{"formula": "Cu2ScAlCr8S16", "sg": "P-4m2", "xc": "HSE06", "calculated band gap [eV]": 2.08}
{"formula": "tetragonal Ba3Ni2O6", "sg": "I4/mmm", "xc": "r2SCAN", "calculated band gap [eV]": 0.00}
{"formula": "tetragonal Cd2PF", "sg": "I4_1/amd", "xc": "HSE06", "calculated band gap [eV]": 0.13}
{"formula": "monoclinic Ba2Sr6Ti5Re3O24", "sg": "C2/m", "xc": "r²SCAN+U", "calculated band gap [eV]": 0.57}
{"formula": "tetragonal CrTcO4", "sg": "I4_1md", "xc": "HSE06", "calculated band gap [eV]": 0.34}
{"formula": "Ba2PaVO6", "sg": "Fm-3m", "xc": "HSE06", "calculated band gap [eV]": 2.64}
{"formula": "orthorhombic V2CoBeB6", "sg": "Amm2", "xc": "r2SCAN", "calculated band gap [eV]": 0.00}
{"formula": "monoclinic ZnSbCl7", "sg": "C2/m", "xc": "r²SCAN+rVV10", "calculated band gap [eV]": 2.08}
{"formula": "rhombohedral Sr(CF4)6(PF6)2", "sg": "R-3", "xc": "DD-r²SCANH with spin-orbit coupling", "calculated band gap [eV]": 15.47}
{"formula": "TcAs4", "sg": "P-1", "xc": "HSE06", "calculated band gap [eV]": 0.95}
{"formula": "triclinic SbB2O3F3", "sg": "P-1", "xc": "HSE06", "calculated band gap [eV]": 6.17}
{"formula": "hexagonal Zr2W2Mn3", "sg": "P6/mmm", "xc": "r2SCAN", "calculated band gap [eV]": 0.00}